DFT results

CdI2-type SiS2 [P-3m1], +3% biaxial strain in the (0001) plane, other dimensions held by HSE06+D3 → wavenumber of the lowest-lying optical phonon at the Brillouin zone centre (negative if imaginary) 237.2 cm^-1